When Al at the Σ5 (310)[001] symmetric tilt boundary in body-centred cubic Mo (solute in place of Mo, solute density per area 1.27 nm⁻²) is calculated with r2SCAN, the shortest Al-Mo distance is 2.58 Å, the Bader charge of the Al solute is 1.11 e and the expansion normal to the boundary, relative to the clean one is 0.00 Å.
We ran rev-vdW-DF2 on an adlayer of TiCp on Al-terminated γ-TiAl(110) (1.37 nm² of surface per periodic cell) and found that its work function (0.7 per nm²) is 4.11 eV, its mean Bader charge per adsorbate (0.7 per nm²) is 0.46 e, its work function (2.2 per nm²) is 3.95 eV, its mean Bader charge per adsorbate (2.2 per nm²) is 0.40 e, its work function (2.9 per nm²) is 3.94 eV and its mean Bader charge per adsorbate (2.9 per nm²) is 0.39 e.
We ran PBE0-D3(BJ) on gaseous SeFCl and found that its Se-F distance (centre to ligand) is 1.743 Å, its Se-Cl distance (centre to ligand) is 2.130 Å, its intrinsic atomic orbital charge on the central Se is 0.65 e and its Bader charge on the central Se is 0.93 e.
We ran rev-vdW-DF2 on CH₃C(CH₂)CH₂* on Si-terminated Mo₃Si(110) and found that its net Bader charge on the adsorbate is -0.58 e, its work function change on adsorption (one adsorbate per 1.35 nm²) is -0.48 eV and its highest harmonic wavenumber of the adsorbate is 3127 cm-1.
We ran ωB97M-V with measured sublimation enthalpies on the reaction Ru(EtCp)(dmpd)(g) + 14 HCOOH(g) → Ru(s) + 28 CO(g) + 24 H2(g) (dmpd: 2,4-dimethylpentadienyl) (remark: this method missed its lab check) and found that its reaction enthalpy at 298 K is 22.64 eV.
We ran B2GP-PLYP-D3(BJ)//ωB97X-D3(BJ) on the gas-phase dissociative ionization e⁻ + BH2(NH2) → BH2⁺ + NH2 + 2 e⁻ (remark: not checked against measurements) and found that its thermochemical threshold energy at 0 K is 14.17 eV.
We ran ωB97M-V//ωB97X-D3(BJ) on the gas-phase dissociation MoCp(CO)(NO) → Mo(CO)(NO) + Cp (remark: not checked against measurements; the double hybrid and the other functionals disagree; a ground state's spin is unsure) and found that its bond dissociation energy at 0 K is 4.57 eV.
We ran r2SCAN on a Ga atom (bonded to 5 O; 3.97 Å from the defect) at an O vacancy holding one H (charge +1; as H on metal; the missing O was bonded to 2 In and 1 Ga; nearest metals In at 2.0 Å, Ga at 2.0 Å, In at 2.1 Å, Ga at 3.0 Å and In at 3.5 Å) in low-density amorphous structure of InGaZnO₄ at 5.24 grams per cubic centimetre (remark: such values missed their lab check; a learned potential made the glass) and found that its quadrupole coupling C_Q of ⁷¹Ga is -8.6 MHz and its field-gradient asymmetry η is 0.45.
We ran ωB97M-V//PBE0-D3(BJ) on the gas-phase reaction Si(iBu)Cl3 → SiHCl3 + Me2C=CH2 (remark: not checked against measurements) and found that its activation enthalpy at 298 K (one step) is 285.4 kJ/mol, its Gibbs energy of activation at 298 K and 1 bar (one step) is 289 kJ/mol, its Gibbs energy of activation at 500 K and 1 bar (one step) is 290 kJ/mol and its Gibbs energy of activation at 700 K and 1 bar (one step) is 292 kJ/mol.
When Pbcn-phase Hf₀.₅Zr₀.₅O₂ with In and Ta substituting 12.5% and 12.5% of the cations, respectively (σ = 0, single SQS configuration, Hf₁₂Zr₁₂In₄Ta₄O₆₄) is calculated with HSE06 on r2SCAN+rVV10 geometries (remark: not checked against measurements), the energy relative to the polar Pca21 phase is -32.0 meV per formula unit.
When the aqueous equilibrium [NiCl(H2O)5]⁺ + Cl⁻ ⇌ [NiCl2(H2O)4] + H2O is calculated with PBE0-D3(BJ)/SMD//B3LYP-D4 with 12 explicit outer waters (remark: the same calculation in ωB97M-V/SMD missed its lab check; the method's mean absolute error on like measurements is 2.2 log units), the log10 of the binding constant at 25 °C is -0.6.
We ran RPBE//rev-vdW-DF2 on surface decomposition of AlCl₂* to AlCl* + Cl* on the Al termination of Al₃Ta(110) and found that its activation barrier from the adsorbed reactant is 0.48 eV.